First-principles data

O20 Sn3 Ti7 in Cmmm, orthorhombic, Tc atom occupying a Sn lattice site by the study of a defect in HSE06 (with r2SCAN's lattice and size correction) => HSE06 donor charge transition level below the conduction band minimum 1.83 eV, EA − E_VBM of the defect (HSE06) 2.98 eV, HSE06 depth of the defect's deepest level from the nearer band edge 1.49 eV
Au1 Ca1 Sn1 in Imm2, orthorhombic by DFT-r2SCAN => incompressibility 62 GPa
inverse trirutile Cr2WO6 in P42/mnm by r2SCAN+U (on a learned potential's structures, which DFT didn't relax again where its forces were small, with any size correction from that potential's own relaxations) => migration energy Em for 3D diffusion of H_i 1.315 eV
Cs1 Gd1 Te3 Zn1 in Cmcm, orthorhombic by DFT-r2SCAN => ΔHf -1.31 eV/atom
BaZnOS in Cmcm by DD-RSH-CAM with spin-orbit coupling => computed DD-RSH-CAM direct–fundamental gap difference Eg,dir − Eg 0.35 eV
Cu2 Te3 Ti1 in C2/m, monoclinic by DFT-r2SCAN => modulus of elasticity in shear 28 GPa, E 69 GPa
rhombohedral barium cerate by r2SCAN (on a learned potential's structures, which DFT didn't relax again where its forces were small, with any size correction from that potential's own relaxations) (remark: here with no correction for the supercell's size) => copper interstitial migration energy along the most favorable pathway 0.914 eV
WMn3B4 in Pm by DFT-r2SCAN => incompressibility 255 GPa
Ir1 Sn1 U1 in P-62m, hexagonal by r2SCAN+rVV10 => net magnetization 0.00 μB per atom
Co1 Li1 Sn4 in I4/mcm, tetragonal, face: (0 0 1) by DFT-PBEsol => area fraction of {001} facets in the Wulff shape 14.7 %
C1 In1 V2 in P6_3/mmc, hexagonal by DFT-PBEsol => ΔHf -0.43 eV/atom
Si11 Y8(10-10) in P-6m2, hexagonal by DFT-r2SCAN => surface energy 0.60 J/m²
filled skutterudite NdFe4P12 by r2SCAN+rVV10 => ΔHf -0.58 eV/atom
La31 Sc1 in Pm-3m, cubic by DFT-r2SCAN => crystal density 5.98 g/cm3, atomization energy per atom 3.93 eV/atom, D(EF) 1.28 per eV per atom
Al1 Ga2 In1 O6 in C2/c, monoclinic, S interstitial by r2SCAN, against HSE06's band edges => donor ionization energy ΔED from the conduction band edge 2.06 eV, defect acceptor level above the valence band edge 3.73 eV, ionisation energy of the defect's deepest level with respect to the closer band edge 1.79 eV
Ba8 Hf12 Mg1 O32 in P1, triclinic, spin-unpolarized by DFT-r2SCAN => average volume per atom 16.3 Å³/atom
Co15 Ge16 Mg16 Mn1 in I-42m, tetragonal by DFT-r2SCAN (remark: the magnetic order is undecided) => maximum local magnetic moment 3.18 μ_B, spontaneous magnetization 0.03 T, magnitude of the spin polarization at the Fermi level 7 %, E(lowest non-FM order) − E(FM) 4 meV per magnetic atom
YGaN2 in Pmc21 by DFT-r2SCAN => average volume per atom 14.4 Å³/atom
KTa2S4 in Imm2, no spin by r2SCAN+rVV10 => average volume per atom 22.2 Å³/atom
NiGe8Si56 in P-43m, no spin by DFT-r2SCAN => ΔHf 0.02 eV/atom
Pb1 Te2(112) in I4/mcm, tetragonal by r2SCAN+rVV10 => surface energy 0.33 J/m²
Ge1 Hf1 Ni1(101) in Pnma, orthorhombic, spin-unpolarized by DFT-r2SCAN => surface energy 2.04 J/m²
ilmenite zinc metastannate by G₀W₀@r2SCAN, before the exciton => computed G₀W₀ quasiparticle gap (excitonic effects neglected) 3.74 eV
Al19 Co6 in C2/m, monoclinic, N interstitial by DFT-r2SCAN => binding energy Eb of one inserted N atom 0.50 eV, lattice volume expansion due to a single nitrogen interstitial 4.0 Å^3, change in total magnetic moment of the cell on adding one N atom 0.00 μ_B